DFT results

Calculations on Sn at the Zn position (SnZn) in cubic zinc telluride (overall spin moment 1 μB when the defect charge is +1, 0 μB when it is 0) with DFT-HSE06 yield a (0/+1) defect level above the top of the valence band of 1.05 eV and a (0/+1) defect level below the bottom of the conduction band of 1.19 eV.
Calculations on Si at the As position next to the B vacancy (SiAs–VB) in cubic boron monoarsenide (most stable geometry for each charge state) with DFT-HSE06 (remark: not checked against measurements) yield a (−2/−1) defect level above the top of the valence band of 1.02 eV, a pressure coefficient of the (-1/-2) transition level relative to the valence band maximum of -7 meV/GPa and a pressure coefficient of EC − ε(-1/-2) of 0 meV/GPa.
Calculations on As at the O position (AsO) in lead(II) zirconate (PbZrO3) (Pbam) (at the 4e position, surrounded by 2 zirconium and 2 lead atoms averaging 2.33 Å away) with r2SCAN with HSE06 band edges (remark: the host's gap is unsure; this method missed its lab check) yield a (+4/+5) defect level above the top of the valence band of 1.88 eV and a (+4/+5) defect level below the bottom of the conduction band of 1.98 eV.
Calculations on B at the Si position next to the Si vacancy (BSi–VSi) in zinc-blende Si0.5Ge0.5 (ordered compound, not a random alloy, M_tot(q = -2) = 1 μB, M_tot(q = -3) = 0 μB) with DFT-HSE06 (remark: the spin is unsure; the same atoms are lower as another defect; the pair isn't bound at some charges) yield a (−3/−2) defect level above the top of the valence band of 1.04 eV and a (−3/−2) defect level below the bottom of the conduction band of 0.06 eV.
Calculations on F on As's site in Ga7AlAs8 (F-43m) (an ordered alloy, on the 16e site with 1 Al + 3 Ga neighbours at a mean 2.45 Å) with DFT-HSE06 (remark: spin-orbit coupling matters here, and is left out) yield a (0/+2) defect level above the top of the valence band of 0.66 eV and a (0/+2) defect level below the bottom of the conduction band of 0.83 eV.
With DD-r2SCAN, we obtain for N at the O position (NO) in red copper oxide (Cu2O) (Pn-3m) (overall spin moment 2 μB when the defect charge is +1, 1 μB when it is 0) a (0/+1) defect level above the top of the valence band of 0.13 eV and a (0/+1) defect level below the bottom of the conduction band of 2.02 eV.
With DFT-HSE06, we obtain for C at the Al position next to the O vacancy (CAl–VO) in α-aluminum(III) oxide (R-3c) (overall spin moment 2 μB when the defect charge is -1, 1 μB when it is -2) (remark: the same atoms are lower as another defect; it has rearranged away from the named sites) a (−2/−1) defect level above the top of the valence band of 4.61 eV and a (−2/−1) defect level below the bottom of the conduction band of 3.50 eV.
Calculations on Si on Se's site in MgZn7Se8 (F-43m) (an ordered alloy, on the 16e site with 4 Zn neighbours at a mean 2.47 Å) with r2SCAN with HSE06 band edges (remark: a charge may not be stable; an unsure finite-size correction; may be too deep; the host's gap may be too narrow) yield a (+2/+4) defect level above the top of the valence band of 0.29 eV and a (+2/+4) defect level below the bottom of the conduction band of 2.21 eV.
With DFT-r2SCAN, we obtain for N at the O position next to Zr at the Ga position (NO–ZrGa) in beta-gallium sesquioxide (most stable geometry for each charge state) (remark: the pair may not be bound; not checked against measurements) a (+1/+2) defect level above the top of the valence band of 0.33 eV, a pressure coefficient of the (+2/+1) transition level relative to the valence band maximum of -3 meV/GPa and a pressure coefficient of EC − ε(+2/+1) of 48 meV/GPa.
With DD-RSH-CAM + a hydrogenic model with r2SCAN's band mass, we obtain for an Ag interstitial defect (Ag_i) in alpha-tin(II) oxide (P4/nmm) (remark: an unsure finite-size correction; a lower state may be missing; less sure for a partly filled d or f shell; the host's gap may be too wide; this method missed its lab check) a (0/+1) defect level above the top of the valence band of 0.55 eV.
Calculations on H at the Sb position (HSb) in ordered Ga0.5Al0.5Sb (P-4m2) (atomically ordered alloy) with DD-RSH-CAM (remark: a charge may not be stable; spin-orbit coupling matters here, and is left out) yield a (0/+2) defect level above the top of the valence band of 0.23 eV and a (0/+2) defect level below the bottom of the conduction band of 0.93 eV.
Calculations on substitutional Ir (IrC) in cubic diamond (carbon) (overall spin moment 0 μB when the defect charge is +1, 1 μB when it is 0) with HISS (remark: this method missed its lab check) yield a (0/+1) defect level above the top of the valence band of 3.46 eV and a (0/+1) defect level below the bottom of the conduction band of 2.56 eV.
With DFT-HSE06, we obtain for a W interstitial defect (W_i) in Al7BN8 (Cm) (atomically ordered alloy) (remark: a lower state may be missing; spin-orbit coupling matters here, and is left out; less sure for a partly filled d or f shell; a charge may not be stable; the host's gap may be too narrow; this method missed its lab check) a (−1/0) defect level above the top of the valence band of 4.38 eV and a (−1/0) defect level below the bottom of the conduction band of 0.67 eV.
With HISS, we obtain for W at the In position next to interstitial O (W_In–O_i) in indium gallium zinc oxide (InGaZnO4) (P2/m) (ordered-cation cell, In site, coordination number 6 (O), d_avg = 2.19 Å, M = 0 μB (q = +1), M = 1 μB (q = 0), metastable at q = +1) (remark: this method missed its lab check) a (0/+1) defect level above the top of the valence band of 3.13 eV and a (0/+1) defect level below the bottom of the conduction band of 0.91 eV.
With DD-r2SCAN, we obtain for P at the Si position next to the C vacancy (PSi–VC) in 4H-carborundum (carbon and silicon sites both quasi-cubic, net magnetic moments of 1 and 0 μB for charge states +2 and +1 respectively, charge state +1 in a metastable configuration) a (+1/+2) defect level above the top of the valence band of 1.16 eV and a (+1/+2) defect level below the bottom of the conduction band of 2.34 eV.
Calculations on Si on Hf's site next to Ta on Hf's site in HfO2 (Pca21) (in its lowest form at each charge) with DFT-r2SCAN (remark: its two charges lie on unlike sites or axes; not checked against measurements) yield a (−1/+1) defect level above the top of the valence band of 4.03 eV, a pressure coefficient of the (+1/-1) transition level relative to the valence band maximum of 16 meV/GPa and a pressure coefficient of EC − ε(+1/-1) of -5 meV/GPa.
With DFT-HSE06, we obtain for Pd at the Al position (PdAl) in CuAu-ordered Ga0.5Al0.5As (P-4m2) (atomically ordered alloy) (remark: less sure for a partly filled d or f shell) a (0/+1) defect level above the top of the valence band of 0.14 eV, a (0/+1) defect level below the bottom of the conduction band of 1.71 eV, a (−1/0) defect level above the top of the valence band of 0.80 eV, a (−1/0) defect level below the bottom of the conduction band of 1.04 eV, a (−2/−1) defect level above the top of the valence band of 1.40 eV and a (−2/−1) defect level below the bottom of the conduction band of 0.45 eV.
With DD-r2SCAN, we obtain for Ga on Si's site next to interstitial Na in alpha-quartz SiO2 (P3221) (in its lowest form at each charge) (remark: not checked against measurements) a (0/+1) defect level above the top of the valence band of 2.25 eV, a pressure coefficient of the (+1/0) transition level relative to the valence band maximum of 36 meV/GPa and a pressure coefficient of EC − ε(+1/0) of 93 meV/GPa.
With r2SCAN with HSE06 band edges, we obtain for an Ag interstitial defect (Ag_i) in c-boron nitride (remark: a lower state may be missing; not converged with the cell's size; less sure for a partly filled d or f shell; an unsure finite-size correction; the host's gap may be too narrow; the guest may have taken a host atom's site) a (+1/+2) defect level above the top of the valence band of 0.97 eV and a (+1/+2) defect level below the bottom of the conduction band of 4.82 eV.
With DFT-HSE06, we obtain for substitutional Zn next to interstitial Si (Zn_Si–Si_i) in c-elemental silicon (overall spin moment 1 μB when the defect charge is +1, 0 μB when it is 0) (remark: it has rearranged away from the named sites) a (0/+1) defect level above the top of the valence band of 0.72 eV and a (0/+1) defect level below the bottom of the conduction band of 0.42 eV.
Calculations on Rh on Zn's site in zinc-blende ZnS (F-43m) with r2SCAN with HSE06 band edges (remark: less sure for a partly filled d or f shell; the host's gap may be too narrow) yield a (0/+1) defect level above the top of the valence band of 0.72 eV, a (0/+1) defect level below the bottom of the conduction band of 2.65 eV, a (−1/0) defect level above the top of the valence band of 2.39 eV and a (−1/0) defect level below the bottom of the conduction band of 0.98 eV.
Calculations on Pd at the Te position (PdTe) in α-tellurium(IV) oxide with DFT-HSE06 (remark: less sure for a partly filled d or f shell; a charge may not be stable; the carriers may be the host's own; the host's gap may be too narrow) yield a (−4/−3) defect level above the top of the valence band of 4.03 eV and a (−4/−3) defect level below the bottom of the conduction band of 0.17 eV.
With DFT-r2SCAN, we obtain for Ge at the Zr position next to Si at the Zr position (GeZr–SiZr) in monoclinic zirconium(IV) oxide (most stable geometry for each charge state) (remark: its two charges lie on unlike sites or axes; not checked against measurements) a (−2/0) defect level above the top of the valence band of 3.02 eV, a pressure coefficient of the (0/-2) transition level relative to the valence band maximum of 59 meV/GPa and a pressure coefficient of EC − ε(0/-2) of -58 meV/GPa.
Calculations on Er at the Cd position (ErCd) in wurtzite cadmium(II) selenide with DD-RSH-CAM + a hydrogenic model with r2SCAN's band mass (remark: spin-orbit coupling matters here, and is left out; this method missed its lab check; 4f levels left out) yield a (0/+1) defect level above the top of the valence band of 2.09 eV and a (0/+1) defect level below the bottom of the conduction band of 0.02 eV.